DFT results

With r²SCAN, we obtain for a neutral chlorine vacancy (site 1 of 2) in Na2AgPbCl6 (R3) (30-site supercell, all Δμ = 0 relative to the elemental phases) a defect formation energy of 0.9 eV.
With GGA-PBEsol, we obtain for a neutral magnesium vacancy in MgLaSn (P6_3/mmc) (36-site supercell, all Δμ = 0 relative to the elemental phases) a defect formation energy of 1.0 eV.
Calculations on the neutral tellurium self-interstitial in AgAl2Te4 (P-42m) (28-site supercell, all Δμ = 0 relative to the elemental phases) with GGA-PBEsol yield a defect formation energy of 0.7 eV.
Calculations on the neutral carbon interstitial in Ga5AlSn (P4/mmm) (28-site supercell, all Δμ = 0 relative to the elemental phases) with GGA-PBEsol (remark: doubtful) yield a defect formation energy of 4.4 eV.
Calculations on a neutral Mo vacancy (next to 3 S and 3 Se) in WMo2S3Se3 (P3m1) (36-atom cell, from the pure elements) with PET-OMat-S+D3(BJ) (machine-learned potential) yield a defect formation energy of 5.4 eV.
With LDA, we obtain for neutral gold on the indium site in YAuIn (P31m) (27-site supercell, all Δμ = 0 relative to the elemental phases) (remark: doubtful: it includes the strain energy of another functional's geometry) a defect formation energy of 0.2 eV.
Calculations on a neutral nickel vacancy (next to 3 Au, 3 Bi, 2 In and 6 Ni) in Ni3AuInBi (P3m1) (36-site supercell, all Δμ = 0 relative to the elemental phases) with r²SCAN yield a defect formation energy of -0.8 eV.
Calculations on a neutral indium vacancy in SrAu4ZnIn (I-4m2) (28-site supercell, all Δμ = 0 relative to the elemental phases) with MACE-MPA-0 (machine-learned potential) yield a defect formation energy of 0.9 eV.
With SevenNet-0 (machine-learned potential), we obtain for a neutral Nb vacancy in Ti2NbSi2 (P4/mbm) (30-atom cell, from the pure elements) a defect formation energy of 2.3 eV.
Calculations on a neutral chromium vacancy in CrPt6Sb (P4/mmm) (32-site supercell, all Δμ = 0 relative to the elemental phases) with MS-PBEl (remark: doubtful: it includes the strain energy of another functional's geometry) yield a defect formation energy of 1.6 eV.
Calculations on the neutral boron interstitial in vanadium monosulfide (P-6m2) (in the sulfur-rich limit, using a cell of 36 atoms) with HSE (remark: doubtful: it includes the strain energy of another functional's geometry) yield a defect formation energy of 4.1 eV.
With GGA-PBEsol, we obtain for a neutral In vacancy (site 2 of 2) in RbYIn2I6 (R3) (30-atom cell, from the pure elements) a defect formation energy of 0.7 eV.
Calculations on a neutral barium vacancy in BaZrP2 (R-3m) (28-site supercell, all Δμ = 0 relative to the elemental phases) with rev-vdW-DF2 (remark: doubtful: it includes the strain energy of another functional's geometry) yield a defect formation energy of 3.9 eV.
Calculations on a neutral C interstitial in LaRhPdSbAs (P4/nmm) (30-atom cell, from the pure elements) with rev-vdW-DF2 (remark: doubtful: it includes the strain energy of another functional's geometry) yield a defect formation energy of 3.1 eV.
Calculations on a neutral F vacancy (2-fold site) in VInSbF6 (P3) (27-atom cell, from the pure elements) with HSE (remark: doubtful: it includes the strain energy of another functional's geometry) yield a defect formation energy of 4.7 eV.
Calculations on a neutral indium vacancy in MgTiPdIn (P4mm) (32-site supercell, all Δμ = 0 relative to the elemental phases) with GGA-PBEsol yield a defect formation energy of 1.6 eV.